crystal  space group  functional  result
monoclinic Ga3AlN2SbP  #8  PET-OMat-S (machine-learned potential)  Voigt–Reuss–Hill shear modulus 33.85 GPa; Hill-averaged Young's modulus 89.56 GPa; highest zone-center phonon frequency of the computed cell 623.7 cm^-1; Poisson's ratio (Voigt–Reuss–Hill average) 0.323; vL (polycrystal) 5.085 km/s; polycrystalline transverse sound velocity 2.600 km/s
monoclinic HfZrPtTe4S2  #8  r²SCAN+rVV10  density of states within about 0.4 eV of the Fermi energy 0.322 states/eV per atom